Calculated properties

La12Pb3Al (P4/mmm) / GGA-PBEsol / V/N 30.6 A^3/atom
Au8Cd3 (C2/m, monoclinic) / AM05 / V/N 17.7 A^3/atom
Pt7Pb (Fm-3m, cubic), (110) in-plane biaxial strain of -2% / EAM (force field) / V/N 16.7 A^3/atom
inverse Heusler Mn2CoGe, uniaxially strained by +3.6% along [110] / LDA / electronic density of states near the Fermi level (within about 0.2 eV) 0.833 states/eV per atom / mean Fermi speed 1.266 10⁵ m/s / spin polarization near E_F 88.31 % / maximum local spin moment 2.471 μ_B
Sn2BO3Br (P321, trigonal), same cell size and shape as Pb2BO3Br / MACE-MPA-0 (machine-learned potential) / K_0 20 GPa
FePd6Cu (P4/mmm) / LDA / elastic stiffness constant C13 190.0 GPa / elastic stiffness constant C33 279.1 GPa / elastic stiffness constant C44 105.7 GPa / maximum local spin moment 3.163 μ_B / magnetocrystalline anisotropy energy (positive for an easy axis) -0.008 meV/atom / magneto-crystalline anisotropy energy (MAE) per volume (positive values favour an easy axis) -0.097 MJ/m³
V2MoO8 (C2) / GGA-PBEsol / m_e* 0.80 m_0
RuCo4Al5 (P4/mmm, tetragonal) / HSE / wavenumber of the lowest-lying optical phonon at the Brillouin zone centre (negative if imaginary) 103.1 cm^-1
PdNiInSn (P4mm), -2.4% uniaxial strain along [001] / GGA-PBEsol / electronic density of states near the Fermi level (within about 0.2 eV) 0.370 states/eV per atom / mean Fermi speed 6.703 10⁵ m/s / E(ε) − E(0) 5.129 meV/atom / tension-positive uniaxial stress -3.957 GPa
1T-niobium disulfide, under 0.5 GPa / HLE17 / electronic density of states near the Fermi level (within about 0.2 eV) 0.692 states/eV per atom / mean Fermi speed 3.825 10⁵ m/s
Sc3Cu4 (I4/mmm, tetragonal), (001) in-plane biaxial strain of -1.6% / r²SCAN / a-axis length 3.240 angstrom / c lattice constant 21.41 angstrom / mass per unit volume 5.750 g/cm^3 / mean nearest-neighbor separation 2.656 angstrom / smallest first-neighbour distance of scandium 2.715 angstrom / d_max from Sc to its first coordination shell 2.749 angstrom
Co6PdGe4 (P3m1) / GGA-PBEsol / shear sound speed (polycrystalline) 2.257 km s⁻¹ / Debye temperature Θ_D from the average sound velocity 326.3 K
RuAl2B2 (P4/mbm, tetragonal) / r²SCAN / V/N 10.3 A^3/atom
RhCo3 (P-6m2, hexagonal), uniaxially strained by +0.5% along [0001] / CHGNet 0.3.0 (machine-learned potential) / E(ε) − E(0) 0.219 meV/atom / tension-positive uniaxial stress 1.234 GPa
LaAuO2 (Pnnm, orthorhombic) / HLE17 (remark: doubtful) / m_e* 8.53 m_0
Sc6P4SeS (C2, monoclinic), same cell size and shape as Sc6As4SeS / r²SCAN / calculated band gap 0.00 eV
Ti4CN (Cmmm) / optB88-vdW / electronic density of states near the Fermi level (within about 0.2 eV) 0.599 states/eV per atom
Ta4HfW5 (P4/mmm, tetragonal) / GGA-PBEsol / wavenumber of the lowest-lying optical phonon at the Brillouin zone centre (negative if imaginary) 40.37 cm^-1
CsGeBiI6 (P312) / GGA-PBEsol / V/N 49.1 A^3/atom
BaBiLiSSe2 (Cmcm, orthorhombic) / LDA (remark: doubtful: it includes the strain energy of another functional's geometry) / heat of formation -1.26 eV per atom
Ta2NbMo3 (I4/mmm, tetragonal), ordered I4/mmm structure with 56% unlike-atom pairs / GGA-PBEsol / heat of formation -0.17 eV per atom
Y2GaAlN4 (C2/m, monoclinic), uniaxially strained by +1% along [010] / LDA / calculated minimum direct band gap 1.612 eV
C20H8S2 (P21/c) / rVV10 / wavenumber of the lowest-lying optical phonon at the Brillouin zone centre (negative if imaginary) 32.84 cm^-1
LiMgFeO3 (Imm2, orthorhombic), under uniaxial strain of +1.5% in the [001] direction, other dimensions fixed / PET-OMat-S (machine-learned potential) / E(ε) − E(0) 1.583 meV/atom / tension-positive uniaxial stress 3.645 GPa